reaction Rh(acac)(cod)* → Rh(cod)* + acac* on Rh(211) precovered with 7.9 O per nm², 1.78 nm² cell, acac: acetylacetonate, cod: 1,5-cyclooctadiene | harmonic transition-state theory on RPBE//rev-vdW-DF2 (remark: any barrier to entering the layer is left out; only an estimate, as no saddle converged; may be too fast, as any rise to the separated fragments isn't counted) | log10 of the reactive sticking coefficient at 300 °C, neglecting site blocking by the layer: -16.1
fluorinated anatase TiO$_{2}$(101) surface bearing 10.3 F per nm², reaction Ti(HCOO)3* + F* + HCOOH(g) → Ti(HCOO)4* + HF(g) at a top Ti atom (originally bonded to 4 O and 2 F), surface area of 1.16 nm² per cell | r²SCAN+rVV10 (remark: not checked against measurements) | reaction energy of the ligand's uptake: 0.42 eV
amorphous In-Ga-Zn oxide (In:Ga:Zn = 2:1:2), Zn atom (bonded to 4 O; 3.57 Å from the defect) at interstitial H (charge -1; as H on metal; nearest metals Zn at 1.7 Å, Zn at 1.7 Å, In at 3.2 Å, In at 3.2 Å and Zn at 3.5 Å) | DFT (r2SCAN) (remark: such values missed their lab check; a learned potential made the glass; usually not the lowest form at this charge) | ⁶⁷Zn NQCC (C_Q): 22.0 MHz | quadrupolar asymmetry parameter η$_{Q}$: 0.50
Ta-substituted cubic SrTiO$_{3}$ (Pm-3m) ([Ta] = 2.1×10²¹ cm⁻³, 12.5% of Ti sites), regularly spaced neutral dopants, constrained to the pristine r2SCAN cell, no SO coupling | TASK on r²SCAN geometries (remark: not checked against measurements; forms that distort the whole host were lower) | band velocity at E$_{F}$ normalised to the undoped value after correction for band folding by the dopant array: 1.04 | spectral weight of the band crossing E$_{F}$ after unfolding: 99 % | tantalum admixture in the band at the Fermi energy: 6.3 % | host band weight on the substitution site before doping (at the Fermi surface): 12 %
low-density a-InGaZnO$_{4}$ model with ρ = 5.53 g·cm⁻³, O atom (of a hydroxyl; neighbours Ga at 1.95 Å (which has 4 O), Zn at 1.98 Å (4 O); H at 1.002 Å; 1.0 Å from the defect) at interstitial H (charge +1; as a hydroxyl; nearest metals Ga at 2.3 Å, Zn at 2.3 Å, Zn at 2.7 Å, Ga at 2.8 Å and In at 3.0 Å), spectral broadening 1 eV, measured ZnO peak used as the energy calibration standard | r²SCAN with a full core hole (remark: not checked against measurements; a learned potential made the glass) | absolute height of the 1st of 2 peaks in the oxygen K-edge absorption spectrum: 1.35 Mb | cross section at the 2nd of 2 maxima in the O K-edge NEXAFS: 1.49 Mb
CH$_{2}$CNCH* dissociation into CH$_{2}$CN* and CH* on the Co/Si-terminated CoSi$_{2}$(110) surface | RPBE//rev-vdW-DF2 | activation energy from the adsorbed reactant: 1.05 eV
indium phosphide (InP) in F-43m, ordered substitutional alloy with Si occupying 1/8 of the P sites, electrically neutral F-43m cell of In$_{8}$P$_{7}$Si, tensile test along [111], fully relaxed apart from the imposed strain | DFT (r2SCAN) | strain energy at 1% tensile strain: 0.7 meV atom⁻¹ | strain energy at 2.5% tensile strain: 4.2 meV atom⁻¹ | strain energy at 5% tensile strain: 17.1 meV atom⁻¹ | strain energy at 7.5% tensile strain: 39.1 meV atom⁻¹ | strain energy at 10% tensile strain: 69.8 meV atom⁻¹ | strain energy at 12.5% tensile strain: 108.0 meV atom⁻¹
non-crystalline Ga-Zn oxide of metal composition Ga:Zn = 1:2, Ga atom (bonded to 5 O; to 4 O without the defect; 2.68 Å from the defect) at interstitial H (charge -1; as a hydroxyl; nearest metals Zn at 2.5 Å, Zn at 2.6 Å, Ga at 2.7 Å, Zn at 2.7 Å and Ga at 2.7 Å) | DFT (r2SCAN) (remark: not checked against measurements; a learned potential made the glass; metals trap two of the electrons, and in HSE06 such forms are almost never as stable as charge +1; includes a lasting rearrangement of the glass; without the cell's charged background, about 0.2 eV higher per unit of positive charge; with the core hole its sign may differ) | initial-state gallium 1s core-electron binding energy minus its mean value in the film without defects: 0.10 eV | initial-state ΔBE(Ga 1s) vs. the same atom without the defect: -0.07 eV
α-alumina in R-3c, Ta replacing Al, defect conc. 1E20/cm³, zero charge, 2 unpaired e⁻, directional avg. | r²SCAN + T-matrix and Boltzmann transport (remark: this method missed its lab check; leaves out scattering by the defect's spin or reorientation; may not be converged in the phonon mesh) | phonon thermal conductivity k$_{ph}$ at 300 K for a Casimir length of 20 nm: 10.4 W m⁻¹ K⁻¹ | phonon thermal conductivity k$_{ph}$ at 300 K for a Casimir length of 100 nm: 14.9 W m⁻¹ K⁻¹ | phonon thermal conductivity k$_{ph}$ at 300 K for a Casimir length of 1000 nm: 20.0 W m⁻¹ K⁻¹
bare Ru(0001) surface, C atom (bonded to 4 C; C-C 1.52 to 1.55 Å) of intact adsorbed 2,2,6,6-tetramethyl-3,5-heptanedione (enol), θ = 0.63 nm⁻² | r²SCAN+rVV10 | vertical distance above the highest heavy atom of the adsorbate-free surface: 3.2 Å
HfZrO4 in Pc, W on Hf's site next to interstitial H, polar orthorhombic phase, Hf and Zr in alternate (001) planes, charge -2, spin 1/2, about C1 symmetry, nucleus: O with 1 Hf at 2.04 Å, 1 W at 2.06 Å, 1 Zr at 2.06 Å and 1 H at 2.20 Å, 2.06 Å from the atom with the most spin | hybrid DFT (HSE06) | ¹⁷O HFC principal value A$_{ii}$ (lowest in magnitude): 6.03 MHz | principal component of A(¹⁷O) with the second-largest magnitude: 9.14 MHz | largest-magnitude principal value of the ¹⁷O hyperfine tensor: -9.88 MHz | core-polarization contribution to the ¹⁷O isotropic hyperfine coupling constant: 2.85 MHz
thermal ALD growth of NiSi on Ni,Si-terminated NiSi (010) (b < a < c) with NiCl$_{2}$ as the first reactant and SiH$_{4}$ as the second, doses: 10 Pa for 2 s then 100 Pa for 10 s, with 5 s purges | a mean-field microkinetic model on rev-vdW-DF2 (worse than guessing on published processes) (remark: this model missed its lab check; growth may be false or begin too cold, as the functionals may put it too far downhill; growth from the precursor alone may be false; some by-products' volatility is assumed; saturation is unsure, as dense layers rebuild the surface; by-products leave only because the model's crowding weakens their binding; unlimited, CVD-like growth from an endless supply of gas, off the film's composition, with solid NiCl2 favoured; the amount may depend on the film's assumed reach) | net per-cycle Ni growth at 300 °C: 40 atoms/nm² | net per-cycle Si growth at 300 °C: 80 atoms/nm²
protolytic elimination of HF from SiF$_{3}$I + HI to form SiF$_{2}$I$_{2}$ in the gas phase | PW6B95-D3(BJ)//ωB97X-D3(BJ) (remark: the same calculation in ωB97M-V missed its lab check on activation energies) | H(TS) − H(separated reactants) at 298 K on the singlet (S = 0) surface: 169.0 kJ/mol
ordered In$_{0.25}$Al$_{0.75}$P in P-43m, interstitial F, alloy with ordered site occupancies | DD-RSH-CAM (remark: a lower state may be missing; this method missed its lab check) | ε(+/−) − E$_{v}$: 0.69 eV | E$_{c}$ − ε(+/−): 1.85 eV
non-crystalline Ga-Zn oxide of metal composition Ga:Zn = 2:1, O atom (neighbours Ga at 1.81 Å (which has 4 O), Ga at 1.91 Å (5 O), Zn at 1.99 Å (4 O)), quenched structure 4, no defects | DFT (r2SCAN) (remark: not checked against measurements; a learned potential made the glass) | initial-state oxygen 1s core-electron binding energy minus its mean value in the film without defects: -0.24 eV
vacant Si site near the interface between a SiO$_{2}$ overlayer and Si$_{0.75}$Ge$_{0.25}$(110) constrained to the in-plane lattice of Si, 8.7-Å depth into Si$_{0.75}$Ge$_{0.25}$ relative to interface 1, bonded to 4 Si atoms | hybrid DFT (HSE06) (remark: one site in one model) | net magnetic moment (spin only) in charge state +2: 0.00 μ_B | d(Si–Si), shortest across the vacancy in the +2 charge state: 3.71 Å
zincblende gallium phosphide, Si–vacancy defect pair (Si$_{\mathrm{Ga}}$–v$_{\mathrm{Ga}}$), charge -1, spin 1/2, about C1 symmetry, nucleus: P with 4 Ga at 2.36 to 2.40 Å, 3.84 Å from the atom with the most spin | PBEsol on HSE06 geometries (remark: the isotropic part lacks core polarization; in a test radical the isotropic part was over 25% off the all-electron value) | isotropic ³¹P hyperfine coupling constant: 37.3 MHz | b(³¹P) (A∥ = a + 2b): 17.5 MHz
InAs (space group F-43m) doped with 2.8×10²⁰ cm⁻³ Tl occupying 1.56% of the In sublattice, without spin-orbit coupling, r2SCAN+rVV10 cell size and shape kept as before doping, periodically spaced neutral dopants | DFT (r2SCAN) (remark: not checked against measurements) | conduction band velocity normalized to the undoped band's at the level one electron per dopant would reach (corrected for the dopant array's band folding): 0.99 | Bloch character of the unfolded conduction band at the filling level for one electron per dopant atom: 98 % | contribution of thallium orbitals to the conduction band at the hypothetical Fermi surface for one electron per dopant: 3.9 % | contribution of the replaced host atom to the conduction band before doping, at the Fermi level for one electron per dopant: 1.0 %
amorphous HfSiO4, reaction Si-O + CH3OH → Si-OCH3 + H-O of one molecule with one Si-O bond, at one 1.59 Å bond picked for a low product, with the attacked Si bonded to 4 O, and the leaving O to 1 Si and 1 Hf at an angle of 103° to the bond | transition-state theory on r²SCAN+rVV10 (remark: not checked against measurements; a learned potential made the glass; other bonds change too; the search is unsure in glasses with a metal; leaves out any barrier to the bond's final parting; no tunnelling or back reaction) | log10 of the reaction rate per bond in s⁻¹ at 400 °C, in equilibrium with the gas at 1 bar: -2.0 | log10 of the reaction rate per bond in s⁻¹ at 900 °C, in equilibrium with the gas at 1 bar: 0.4
cubic zinc-blende AlN with 25% of the cations substituted by Mg and 25% by Sn, σ = 0, single SQS configuration, Al$_{24}$Mg$_{12}$Sn$_{12}$N$_{48}$ | DFT (r2SCAN) (remark: not checked against measurements) | lattice parameter a: 4.590 Å
hydroxylated wurtzite ZnO(10-10), with 3.0 terminal OH, 3.0 bridging OH and 3.0 H$_{2}$O per nm² of surface, C atom (in C6H18HfN3; bonded to 3 H and N; one of 6 alike) of the adsorbed product of the step O-H* + Hf(NMe2)4 → O-Hf(NMe2)3* + HNMe2, θ = 0.75 nm⁻² | r²SCAN on r²SCAN+rVV10 geometries (remark: the product may have lower forms) | ground-state QTAIM charge of C: 0.37 e | q$_{Bader}$(C) with the core hole (hole charge included): -0.75 e | extra electrons in the adsorbate's Bader volumes with the core hole relative to the ground state (overestimate of charge transfer): 0.08 | range (max − min) of C 1s shifts over like atoms in the initial-state approximation: 0.32 eV
Si(100)-(2×1), with one Cl on each dimer atom, etch step Cl2(g) → Cl (held as an anion, near the surface but with no covalent bond to it) + Cl (on the site's own Si and its neighbour Ge), with the surface's Si-Ge parted (the first reaction of Cl2 near the Si-Ge back bond of (*Ge)2(*GeCl)SiCl; Ge in place of three of the site's Si neighbours), 1.18 nm² cell | rev-vdW-DF2//r²SCAN+rVV10 (remark: r2SCAN+rVV10 missed its lab check on barriers; another bond may react more easily) | energy barrier from the adsorbed reactants to the transition state: 0.47 eV | barrier height relative to the separated reactants: 0.26 eV | E$_{a}$,rev: 0.44 eV | effective barrier (largest energy rise from an earlier to a later state along the pathway): 0.47 eV
interstitial Cl in amorphous In-Ga-Zn-O with an In:Ga:Zn atomic ratio of 4:1:1, averaged over sites, E$_{F}$ = CBM, ½Cl$_{2}$ reference | hybrid DFT (HSE06) (remark: a learned potential made the glass; not checked against measurements) | defect formation energy, q = -1: -0.56 eV
Si2N2O in Cmc21, Al on Si's site next to B on Si's site, charge -1, spin 1/2, about C1 symmetry, nucleus: Si with 1 O at 1.62 Å and 3 N at 1.70 to 1.77 Å, 1.77 Å from the atom with the most spin | r²SCAN on HSE06 geometries | ∫(ρ↑ − ρ↓) dV over the atom's Voronoi cell: 0.001 electrons